Calculated properties

NO/Mo(321), 1.11 nm² cell | optB88-vdW//rev-vdW-DF2 (remark: lies above a mixture of thinner and denser layers in rev-vdW-DF2) | average binding energy per adsorbate at 6.3 per nm², with negative meaning bound: -3.51 eV | average binding energy per adsorbate at 12.6 per nm², with negative meaning bound: -3.07 eV
cyclic CCHCHCHCHCH adsorbed on the Ir(111) surface | rev-vdW-DF2 | nearest-neighbour C_ads–Ir_surf distance: 2.00 Å | longest C-C bond length in the adsorbate: 1.48 Å
ZrO₂:(Gd,Ta) in the polar Pca2₁ phase, on 12.5% and 12.5% of cation sites respectively, stress-free, one quasi-random Zr24Gd4Ta4O64 cell, lowest unconstrained path found for polarization reversal in 32 formula units | HSE06 on r2SCAN+rVV10 geometries (remark: the saddle is unconfirmed; 4f levels left out) | calculated band-gap energy (at the transition state): 5.3 eV
interstitial H in amorphous In-Ga-Zn oxide (In:Ga:Zn = 4:2:3), 168-atom sample no. 4, Fermi level at the conduction band minimum, against ½H2 | r²SCAN (remark: a learned potential made the glass; not checked against measurements) | site-minimum formation energy, charge +1: -1.60 eV | ΔE_f(q = -1) at the lowest-energy site, with q = -1 limited to the hydride: 0.74 eV
bare Cu(111), C atom (bonded to 3 H and Si; one of 3 alike) of intact adsorbed SiMe3(OMe), coverage 1.14 per nm² | r2SCAN ΔSCF on r2SCAN+rVV10 geometries (remark: not checked against measurements; the hole is probably overscreened in this small cell) | core-level C 1s binding-energy shift (relative to C bonded to 3 H and Si in gaseous SiMe3(OMe), after adding the adsorbate-free surface's work function): -0.88 eV | final-state (screening) part of the C 1s shift (relative to C bonded to 3 H and Si in gaseous SiMe3(OMe), after adding the adsorbate-free surface's work function): -2.03 eV
one Ne atom on free-standing monolayer 1H-MoS2 with one S vacancy in the upper face, at the transition state for passing through | r2SCAN+rVV10 (remark: within the noise) | real wavenumber along the path with the sheet held still: 60 cm-1
wurtzite GaN, Ga-site vacancy, net spin 3 μB at charge 0 and 2 μB at charge -1 | r²SCAN (remark: the spin is unsure; such values missed their lab check) | 0 K emission peak width (FWHM) for capture of a VBM hole by the -1 charge state: 0.33 eV
a-SiC:H with 42 at.% H (modeled as Si₄₀C₄₄H₆₀), reaction Si-H + H2 → Si-H + H2 of one molecule with one Si-H bond, at one 1.5 Å bond picked as typical, with the attacked Si bonded to 1 H and 3 C, and the leaving H to 1 Si | transition-state theory on r2SCAN+rVV10 (remark: not checked against measurements; the glass is a bond-switching model; other bonds change too; no tunnelling or back reaction) | log₁₀(k_0/s⁻¹) at 900 °C, with the zero-point term absorbed into the prefactor k_0: 11.9
rutile TiO₂ with 2 Ti replaced by Ga and 1 oxygen vacancy in a supercell of 8 formula units, lowest arrangement found, (110) film at +2% biaxial strain, space group P1, the ideal rutile cell's axes a ≤ b | r2SCAN+rVV10 (remark: this method missed its lab check; for one orientation of the dopants; the cell is polar, so this may be a frozen ferroelectric's response; r2SCAN+rVV10 missed a lab check of how strain shifts anatase's soft mode; undoped rutile TiO2 comes out much too soft) | wavenumber of the soft transverse optical phonon polarised along a: 109 1/cm | b-axis soft-mode frequency: 87 1/cm | soft-mode frequency (E ∥ c): 87 1/cm | fractional soft-mode contribution to ε_ion along a: 0.17 | relative contribution of the soft mode to the lattice dielectric constant along b: 0.17 | soft-mode fraction of the ionic dielectric constant along c: 0.26
cleavage of hydrogen from surface-bound Nb(CH₃)₃Cl₂, with Nb(CH₂)(CH₃)₂Cl₂ and H both staying adsorbed, on NbSi₂(101̄2) terminated by silicon | harmonic transition-state theory on RPBE//rev-vdW-DF2 (remark: the barrier may be too low, as DFT didn't follow the whole path; the reactant is unbound in this method, so this means little) | decadic logarithm of the forward rate coefficient in s⁻¹ at 200 °C: 8.7 | decadic logarithm of the forward rate coefficient in s⁻¹ at 300 °C: 9.5 | decadic logarithm of the forward rate coefficient in s⁻¹ at 400 °C: 10.0
clean Ru(0001) surface, reaction RuO4 → RuO3* + O* at a full inhibitor layer of iodoethane (bound by EtI → C2H4* + I* + ½ H2; 2.5 per nm²), less one molecule per cell,, 1.57 nm² cell | rev-vdW-DF2//r2SCAN+rVV10 (remark: not checked against measurements; its electronic state is in doubt) | adsorbed-product state energy with respect to the isolated reactants: -4.82 eV
the gas-phase reaction SiMe2Cl2 → SiMe2Cl + Cl | ωB97M-V//PBE0-D3(BJ) | bond-breaking enthalpy at 298 K: 489.6 kJ/mol | reaction Gibbs free energy at 298 K and 1 bar: 446 kJ/mol | reaction Gibbs free energy at 500 K and 1 bar: 416 kJ/mol | reaction Gibbs free energy at 700 K and 1 bar: 387 kJ/mol
a-InGaZnO₄ (6.9 OH/nm²), C atom (bonded to 2 H, O and C; one of 4 alike) of intact adsorbed Si(OEt)4, coverage 0.86 per nm² | PBEsol ΔSCF on r2SCAN+rVV10 geometries (remark: its lab check passed, but had no case like this; one small patch, and a learned potential made the glass; the surface is metastable, as it has a lower form; partly dissociated, with a bond stretched by over 18%; a bond of the surface opens) | C 1s core ionization energy (relative to the vacuum level of the surface with no adsorbate, calibrated using one experimental peak): 290.88 eV
gas-phase reaction Pt(CH₂CHCH₂)₂ + CH₃OH → Pt(CH₂CHCH₂)(CH₃O) + CH₃CHCH₂ | PW6B95-D3(BJ)//ωB97X-D3(BJ) (remark: the same calculation in ωB97M-V missed its lab check on transition metals' reaction enthalpies) | H(products) − H(reactants) at 298 K: 65.5 kJ/mol
N on O's site in amorphous Ga-Zn oxide (Ga:Zn = 2:1), at an O site originally bonded to Ga at 1.84 Å, Ga at 1.86 Å, Ga at 1.87 Å | HSE (remark: a learned potential made the glass; not checked against measurements, and a related check on crystals missed; one site in one model) | (−/+) CTL above the VBM: 1.71 eV
a-In–Ga–Zn–O with cation ratio In:Ga:Zn = 2:3:1, O atom (bonded to 2 Ga and 1 Zn; to 1 In, 2 Ga and 1 Zn without the defect; 3.45 Å from the defect) at interstitial H (charge +1; as a hydroxyl; nearest metals Ga at 2.6 Å, Zn at 2.6 Å, Ga at 2.6 Å, Ga at 2.9 Å and Ga at 3.3 Å) | r²SCAN (remark: such values missed their lab check; a learned potential made the glass) | electric quadrupole coupling constant C_Q of the O-17 nucleus: 5.12 MHz | η_Q: 0.31